Within r²SCAN+rVV10, Mg4NiRh(10-13) surface [P6222] (without spin polarization) is found to have a surface formation energy of 1.41 J m-2. Ta3Al2N(5 2 0) surface [P4132] was studied in DFT-r2SCAN, where its surface formation energy equals 2.56 J m-2. Within r²SCAN+rVV10, ZrTi4Be5(0 0 1) surface [P4/mmm] is found to have a surface formation energy of 2.66 J m-2. ZnS2O6F2(0001) surface [P-3] was studied in r²SCAN+rVV10, where its surface formation energy equals 0.10 J m-2. Within DFT-r2SCAN, ThFe2Co3(1 3 0) surface [Cmmm] is found to have a surface formation energy of 1.86 J m-2. Within r²SCAN+rVV10, MgCd4Se5(1 2 1) surface [I-4] is found to have a surface formation energy of 0.66 J m-2. Within DFT-r2SCAN, Ni4Ta2O9(1 0 2) surface [Pbcn] is found to have a surface formation energy of 1.40 J m-2. The (310) surface of Ge4Se3S [Pmn21] was studied in DFT-r2SCAN, where its surface formation energy equals 0.17 J m-2. Ga24GeSi5O48(1 0 1) surface [P2/m] was studied in DFT-r2SCAN, where its surface formation energy equals 0.96 J m-2. Within DFT-r2SCAN, Ag2CdSnSeS3(0 0 1) surface [Cm] (remark: may be polar) is found to have a surface formation energy of 0.87 J m-2. Ta2Be17(10-10) surface [R-3m] was studied in DFT-r2SCAN, where its surface formation energy equals 2.76 J m-2. The (112) surface of CoNiSi4 [P4/mmm] (no spin) was studied in DFT (LDA), where its surface formation energy equals 1.90 J m-2.